AlHf₄C₂Te (space group No. 187), (11-20) surface, 8.4 Å thick layer; r²SCAN+SOC (remark: doubtful: it includes the strain energy of another functional's geometry); E_surf 1.85 J/m^2
WCrB (space group Immm); optB86b-vdW (remark: doubtful: it includes the strain energy of another functional's geometry); E_f -0.31 eV per atom